Computed values

chalcopyrite BeSnP2 by PBEsol, with HSE06's band energies => weighted hole mobility, the mobility times the density-of-states mass to the power 3/2 130 cm²/(V s), hole mobility in the basal plane, where the crystal is tetragonal, trigonal or hexagonal 460 cm²/(V s)
Cs3Ag3P2 (R-3m) by PBEsol, with HSE06's band energies => weighted hole mobility, the mobility times the density-of-states mass to the power 3/2 41 cm²/(V s), hole mobility in the basal plane, where the crystal is tetragonal, trigonal or hexagonal 5 cm²/(V s)
Cs3Au3As2 (R-3m) by PBEsol, with HSE06's band energies => weighted hole mobility, the mobility times the density-of-states mass to the power 3/2 24 cm²/(V s), hole mobility in the basal plane, where the crystal is tetragonal, trigonal or hexagonal 5 cm²/(V s)
AgZn2InTe4 (I-42m) by PBEsol, with HSE06's band energies => weighted hole mobility, the mobility times the density-of-states mass to the power 3/2 53 cm²/(V s), hole mobility in the basal plane, where the crystal is tetragonal, trigonal or hexagonal 230 cm²/(V s)
LiPN2 (I-42d) by PBEsol, with HSE06's band energies => weighted hole mobility, the mobility times the density-of-states mass to the power 3/2 300 cm²/(V s), hole mobility in the basal plane, where the crystal is tetragonal, trigonal or hexagonal 49 cm²/(V s)